Computed values

HfSnO4 (space group Cmmm), neutral H interstitial, 48-atom cell, from the pure elements by r2SCAN+D3(BJ) -> formation energy 1.62 eV
SrZn2Ge2 (100) (space group P4/nmm), 6.5 Å thick layer by r2SCAN+SOC (remark: doubtful) -> density of states within about 0.2 eV of the Fermi level 0.415 states/eV per atom
FeRhPd (110) (space group P4/nmm), 5.7 Å thick layer by DFT-r2SCAN (remark: doubtful: it includes the strain energy of another functional's geometry) -> surface energy 2.04 J/m²
RbMn4CrS8 (space group Cm) by DFT-PBEsol -> computed band gap 0.00 eV
Ga3Al2As3Sb2 (space group Cm) by DFT-HSE06 -> shortest distance between two atoms 2.462 Å
Al3BN2P2 (space group P3m1), neutral boron-on-aluminum antisite (site 2 of 3), 32-atom host supercell by DFT-HSE06 -> density of states within about 0.4 eV of the Fermi level 0.054 states/eV per atom
Nb2O3 (10-11) (space group R-3), 12.5 Å thick layer by DFT-HSE06 -> ionization potential 4.89 eV
Ni2AgIn2, (0001) film, about 10 Å thick (on the ordered crystal's own axes), with Pd for the outermost In by DFT-HSE06 -> computed band gap 0.00 eV
ScNbGe (001) (space group P4/nmm), 7.4 Å thick layer by DFT (LDA) -> density of states within about 0.2 eV of the Fermi level 1.034 states/eV per atom
PdCuZnAl (space group P4mm), (110) surface, 12.9 Å film by DFT-r2SCAN -> surface energy 1.28 J/m²
In2Ga5P3Sb4 (space group R3m) by DFT-HSE06 -> formation energy -0.28 eV per atom
PtCu2Al2 (space group P3m1) by DFT-r2SCAN -> density of states within about 0.2 eV of the Fermi level 0.302 states/eV per atom
Al4Ta2C5 (space group C2/m), neutral Al vacancy (4-fold site), 33-atom cell, from the pure elements by rev-vdW-DF2 (remark: doubtful: it includes the strain energy of another functional's geometry) -> formation energy 4.39 eV
BeAg2SiTe4 (space group I-4) by LAK -> onset of strong absorption (10 per μm) 2.032 eV, reflectance at 589 nm 35.64 %, refractive index at 589 nm 3.814, extinction coefficient at 589 nm 0.727, refractive index at 193 nm 1.655, extinction coefficient at 193 nm 2.035
HfSn3O8 (space group P2), substitutional nitrogen impurity at the oxygen site (site 4 of 4), 1 out of 16 by DFT-PBEsol -> substitution energy 4.58 eV
Bi2In2Sb2Te9, substitutional cadmium impurity at the bismuth site in a sheet, 1 out of 4 by DFT-HSE06 -> computed widest gap near the Fermi level 0.649 eV, computed gap between filled and empty levels 0.000 eV
Hf6PdGa2 (space group P-62m) by r2SCAN+SOC -> density of states within about 0.2 eV of the Fermi level 0.790 states/eV per atom
TiV5 (space group C2/m), (110) surface, 7.3 Å film by DFT-HSE06 -> work function 3.79 eV
Cd6S5Te (100) (space group C2), 6.3 Å thick layer by WC -> ionization potential 5.46 eV
ordered Ge0.75Si0.25C (space group P-6m2), neutral vacancy on the germanium sublattice (site 2 of 2), 32-atom host supercell by r2SCAN+D3(BJ) -> mean outward shift of the defect site's first shell of neighbours 0.046 Å, largest shift of a host atom 0.800 Å
TaRuCo2 (100) (space group I4/mmm), 7.4 Å thick layer by DFT-HSE06 -> density of states within about 0.2 eV of the Fermi level 0.574 states/eV per atom
YSc2Al (110) (space group P4mm), 11.7 Å thick layer by DFT (LDA) -> density of states within about 0.2 eV of the Fermi level 1.458 states/eV per atom
ordered Hf0.5Zr0.5N (space group P6_3/mmc) by DFT-HSE06 -> computed band gap 0.00 eV
Y8GeSe3S3 (space group R-3m) by DFT-r2SCAN -> lattice constant a 7.961 Å, lattice constant c 19.76 Å